Computed values

At the r²SCAN level, zirconium platinum germanide (Zr₂Pt₂Ge) (P4/mbm, tetragonal) shows a mean Zr Bader volume of 13.2 Å3, a mean Pt Bader volume of 23.0 Å3 and a mean Ge Bader volume of 21.3 Å3.

At the r²SCAN level, the Sr-Rh-Zn compound Sr₃RhZn₃ (C2/m, monoclinic) shows a mean Sr Bader volume of 22.8 Å3, a mean Rh Bader volume of 29.5 Å3 and a mean Zn Bader volume of 30.7 Å3.

According to r²SCAN, Cs2H6TeO6Cl2 (P21/c) has a mean Cs Bader volume of 36.5 Å3, a mean H Bader volume of 2.1 Å3, a mean Te Bader volume of 8.5 Å3, a mean Cl Bader volume of 33.6 Å3 and a mean O Bader volume of 17.4 Å3.

At the r²SCAN level, CsAc(SO₄)₂ (P2₁/m, monoclinic) shows a mean Cs Bader volume of 34.4 Å3, a mean Ac Bader volume of 21.3 Å3, a mean S Bader volume of 3.4 Å3 and a mean O Bader volume of 16.5 Å3.

According to r²SCAN+U, YMg30CoO32 (P4/mmm) has a mean Y Bader volume of 11.0 Å3, a mean Mg Bader volume of 4.5 Å3, a mean Co Bader volume of 11.0 Å3 and a mean O Bader volume of 14.2 Å3.

According to r²SCAN+rVV10, GeOSe (C2, monoclinic) has a mean Ge Bader volume of 11.6 Å3, a mean O Bader volume of 17.6 Å3 and a mean Se Bader volume of 36.0 Å3.

At the r²SCAN+rVV10 level, Rb2LiLuSb2 (Ibam) shows a mean Rb Bader volume of 32.5 Å3, a mean Li Bader volume of 4.5 Å3, a mean Lu Bader volume of 18.9 Å3 and a mean Sb Bader volume of 61.9 Å3.

At the r²SCAN level, magnesium ruthenium phosphide (Mg₂Ru₁₂P₇) (P-6, hexagonal) shows a mean Mg Bader volume of 6.0 Å3, a mean Ru Bader volume of 15.6 Å3 and a mean P Bader volume of 13.1 Å3.